DFT results

[hybrid DFT (HSE06)] orthorhombic Ga2SiO5 (space group Pnnm, orthorhombic): volume = 11.7 Å³ per atom
[DFT (r2SCAN)] trigonal Ni3GeSi5 (space group P3m1, trigonal): volume = 13.4 Å³ per atom
[DFT (r2SCAN)] monoclinic Na2Ti9N12 (space group C2/m, monoclinic): volume = 10.8 Å³ per atom
[DFT (r2SCAN)] tetragonal CsTa8Si2Te8 (space group P422, tetragonal): volume = 28.4 Å³ per atom
[r²SCAN+rVV10] CuMgZnTe3 (space group C2/m): volume = 27.6 Å³ per atom
[DFT (r2SCAN)] Rb2LaPd5As2 (space group Cmcm): volume = 23.5 Å³ per atom
[DFT (r2SCAN)] D023 TiAl3 (space group I4/mmm): volume = 15.6 Å³ per atom
[r²SCAN+rVV10] tetragonal Cs5Cd3F11 (space group P4/mmm, tetragonal): volume = 19.8 Å³ per atom
[DFT (r2SCAN)] CuAu3Al2 (space group P4mm): volume = 15.4 Å³ per atom
[r²SCAN+rVV10] monoclinic Mg6NbSb2N9 (space group C2/m, monoclinic): volume = 10.6 Å³ per atom
[DFT (r2SCAN)] KLaWO5 (space group P212121): volume = 17.3 Å³ per atom
[r²SCAN+rVV10] tetragonal SnGe2S5 (space group P4_12_12, tetragonal): volume = 24.7 Å³ per atom